DFT results

DFT-HSE06 run on monoclinic Sn2SeSO10 (C2, #5), pressurized to 3 GPa finished: cell parameter a = 6.897 Å, lattice parameter b = 8.400 Å, lattice parameter c = 7.063 Å, theoretical density = 4.538 g/cm^3, mean nearest-neighbour distance = 1.651 Å, shortest bond length from O to its first coordination sphere = 1.461 Å
PBEsol+DMFT run on monoclinic InAg2Ni3 (C2, #5) finished: largest paramagnetic-state d-shell local moment at long times = 0.275 Bohr magnetons, max. d-shell μ_inst = 0.994 Bohr magnetons, ratio of the quasiparticle effective mass to the band mass = 1.978